## SrHfO3 perovskite with 2 Na on Sr sites and 1 oxygen vacancy per 8 f.u., lowest-energy ordering sampled, stress-free Pm structure
LDA results
remark: not checked against measurements
calculated band gap: 2.9 eV

## Ba/Zr co-doped CaTiO3 perovskite (2 Ba replacing Ca and 2 Zr replacing Ti per 8 f.u.), one SQS realization, σ = 0, space group Cc
DD-PBE0 on r2SCAN+rVV10 geometries results
remark: not checked against measurements
calculated band gap: 4.3 eV

## magnesium-doped Hf0.5Zr0.5O2 in the polar Pca2_1 phase, Mg on 3.12% of cation sites with compensating V_O on 1.56% of O sites, on a (001) polar-phase template at +1% epitaxial strain, in its own energetically favored orientation, one Zr16Hf15MgO63 quasirandom configuration
LDA results
remark: not checked against measurements
calculated band gap (counting any defect levels): 3.7 eV

## a parallel bilayer of GaSe in AbbA BccB stacking, at +4% biaxial strain, sites lettered from the bottom, anions in capitals
optB86b-vdW results
remark: not checked against measurements
calculated band gap: 0.7 eV

## bilayer of GaSe-type GaInS2 (S-Ga-In-S from the bottom) on HfSe2 in AbC AccA stacking, atomic planes listed from the bottom, A/B/C for anions, layers strained to share one in-plane unit cell
rev-vdW-DF2 results
remark: not checked against measurements
calculated band gap: 0.5 eV

## Pca2₁ Hf0.75Zr0.25O2 with 6.25% Si on the cation sites, cell relaxed to zero stress, single Hf23Zr7Si2O64 SQS, all units switched together through Pbcm, oxygen penetrating the cation planes
HSE06 on r2SCAN+rVV10 geometries results
calculated band gap (at the transition state): 5.6 eV

## wurtzite-type GaN with beryllium substituted on 8.33% and hafnium on 8.33% of the cation sites, fully relaxed, single Ga40Be4Hf4N48 SQS
r2SCAN+rVV10 results
remark: the same calculation in HSE06 missed its lab check
calculated band gap (counting any defect levels): 2.4 eV

## Ca/Hf co-doped SrTiO3 perovskite (6 Ca replacing Sr and 6 Hf replacing Ti per 8 f.u.), single stress-free SQS cell, P1
DD-PBE0 on r2SCAN+rVV10 geometries results
remark: not checked against measurements
calculated band gap: 5.2 eV

## (Mg + Sb)-doped rutile TiO2 (16-f.u. cell, Ti sites substituted with 1 Mg and 2 Sb), energetically most favorable arrangement found, stress-free monoclinic cell (Cm)
HSE06 on r2SCAN+rVV10 geometries results
remark: not checked against measurements; the rutile cell can't hold a distortion that may lower it; its symmetry isn't settled
calculated band gap: 3.4 eV

## o-Hf0.5Zr0.5O2 (Pca2₁, polar), biaxially strained (0%) (011) film, single Hf16Zr16O64 SQS, coherent polarization reversal by exchange of the polar and nonpolar spacer layers
HSE06 on r2SCAN+rVV10 geometries results
calculated band gap (at the transition state): 6.1 eV

## t-phase HfO2 (space group P42/nmc) with 6.25 cation% Y and 3.12 cation% W, fully relaxed, single Hf29Y2WO64 SQS
HSE06 results
remark: not checked against measurements; the tetragonal cell is distorted, and is tetragonal only on average
calculated band gap (counting any defect levels): 4.5 eV

## charge-compensated Y-doped tetragonal HfO2 (P42/nmc) with Y on 12.5% of cation sites and vacancies on 3.12% of O sites, on a (001) polar-phase template at +2% epitaxial strain, in its own energetically favored orientation, one Hf28Y4O62 quasirandom configuration
LDA results
remark: not checked against measurements; the tetragonal cell is distorted, and is tetragonal only on average
calculated band gap (counting any defect levels): 4.1 eV

## (111)-oriented rock-salt MgO/ZnO superlattice, 3 + 1 cation planes per period, cell relaxed to zero stress, R-3m
DD-PBE0 on r2SCAN+rVV10 geometries results
remark: not checked against measurements
calculated band gap: 6.4 eV

## Be/Ge co-doped rocksalt AlN with 25% Be and 25% Ge on the cation sites, fully relaxed, single Al24Be12Ge12N48 SQS
HSE06 on r2SCAN+rVV10 geometries results
remark: this method missed its lab check
calculated band gap (counting any defect levels): 3.3 eV

## charge-compensated La-doped tetragonal Hf0.5Zr0.5O2 (P42/nmc) with La on 12.5% of cation sites and vacancies on 3.12% of O sites, on a (111) polar-phase template at -2% epitaxial strain, in its own energetically favored orientation, one Hf14Zr14La4O62 quasirandom configuration
HSE06 on r2SCAN+rVV10 geometries results
remark: not checked against measurements; the tetragonal cell is distorted, and is tetragonal only on average
calculated band gap (counting any defect levels): 5.4 eV

## Ga-Gd codoped zincblende AlN with 12.5% and 12.5% of the cations replaced, respectively, fully relaxed, single Al36Ga6Gd6N48 SQS
PBEsol results
remark: the same calculation in HSE06 missed its lab check; 4f levels left out
calculated band gap (counting any defect levels): 2.8 eV

## Li/Ti co-doped rocksalt AlN with 8.33% Li and 16.7% Ti on the cation sites, fully relaxed, single Al36Ti8Li4N48 SQS
HSE06 on r2SCAN+rVV10 geometries results
remark: this method missed its lab check
calculated band gap (counting any defect levels): 2.0 eV

## ZrO2:(Mg,Nb) in the polar Pca2₁ phase, on 6.25% and 12.5% of cation sites respectively, fully relaxed, single Zr26Nb4Mg2O64 SQS
HSE06 on r2SCAN+rVV10 geometries results
remark: not checked against measurements
calculated band gap (counting any defect levels): 4.4 eV

## heterobilayer of parallel GaSe-type AlS stacked on PtS2 in the AbC AbbA configuration, atomic planes listed from the bottom, A/B/C for anions, layers strained to share one in-plane unit cell
rev-vdW-DF2 with spin-orbit coupling results
remark: not checked against measurements
calculated band gap: 1.4 eV

## charge-compensated Sr-doped tetragonal ZrO2 (P42/nmc) with Sr on 6.25% of cation sites and vacancies on 3.12% of O sites, on a (111) polar-phase template at -2% epitaxial strain, in its own energetically favored orientation, one Zr30Sr2O62 quasirandom configuration
HSE06 on r2SCAN+rVV10 geometries results
remark: not checked against measurements
calculated band gap (counting any defect levels): 5.6 eV

## Ga-doped antipolar orthorhombic Pbca ZrO2 with 6.25% Ga on the cation sites and 1.56% charge-compensating O vacancies on the O sites, on a (001) polar-phase template at -2% epitaxial strain, in its own energetically favored orientation, one Zr30Ga2O63 quasirandom configuration
HSE06 on r2SCAN+rVV10 geometries results
remark: not checked against measurements
calculated band gap (counting any defect levels): 5.2 eV

## wurtzite Al0.67Sc0.33N alloyed with Zn at 8.33% of the metal sites and O at 8.33% of the non-metal sites, fully relaxed, single Al28Sc16Zn4N44O4 SQS
HSE06 on r2SCAN+rVV10 geometries results
remark: this method missed its lab check
calculated band gap (counting any defect levels): 4.2 eV

## aluminum-doped HfO2 in the polar Pca2_1 phase, Al on 12.5% of cation sites with compensating V_O on 3.12% of O sites, on a (001) polar-phase template at 0% epitaxial strain, in its own energetically favored orientation, one Hf28Al4O62 quasirandom configuration
HSE06 on r2SCAN+rVV10 geometries results
remark: not checked against measurements
calculated band gap (counting any defect levels): 5.5 eV

## lutetium-doped Hf0.5Zr0.5O2 in the polar Pca2_1 phase, Lu on 6.25% of cation sites with compensating V_O on 1.56% of O sites, ε = -2% (biaxial), (111) film, Hf15Zr15Lu2O63 SQS supercell, uniform P reversal, oxygen moving across the cation planes via a Pbcm structure
HSE06 on r2SCAN+rVV10 geometries results
calculated band gap (at the transition state): 4.7 eV